DFT results

## Sn4S7Se (R3m), at 6 GPa
r²SCAN results
(V − V_0)/V_0: -10.27 %

## InGa6As5Sb2 (Imm2), +2% biaxial strain in the (001) plane, other dimensions held
r2SCAN+SOC results
remark: doubtful: the gap is so narrow that the bands may be crossed or inverted
calculated direct band gap: 0.069 eV

## CsNa2F3 (Immm)
AFQMC results
cohesive energy E_c: 3.822 eV/atom

## ScInY2N4 (C2/m)
optB88-vdW results
volume: 13.4 A^3/atom

## MoSi2-type Au2Al (I4/mmm)
GGA-PBEsol results
volume: 16.1 A^3/atom

## In2Al3As3Sb2 (R3m)
PET-OMat-S (machine-learned potential) results
volume: 28.4 A^3/atom

## CdBe2S2Se (Imm2), -1.6% uniaxial strain along [100]
r²SCAN results
energy relative to the unstrained structure: 1.677 meV per atom
σ_uniaxial (tensile > 0): -1.862 GPa

## wolframite-type nickel(II) molybdate (P2/c), +2% biaxial strain in the (010) plane, other dimensions held
r²SCAN results
remark: not the ground state
wavenumber of the lowest-lying optical phonon at the Brillouin zone centre (negative if imaginary): 88.94 cm^-1